r2SCAN-L gives the (10-10) face of BiFr2F6 (P-3m1, no. 164) (11.4 Å film) a calculated VBM–CBM gap of 0.00 eV.
HSE predicts that the (10-10) face of SnNiY (P-62m, no. 189) (6.2 Å film) has a calculated VBM–CBM gap of 0.00 eV.
HSEsol predicts that BiInAu2 (P-6m2, no. 187) has a calculated VBM–CBM gap of 0.00 eV.
HSE gives Sn4Au5 (I4/m, no. 87) a calculated VBM–CBM gap of 0.00 eV.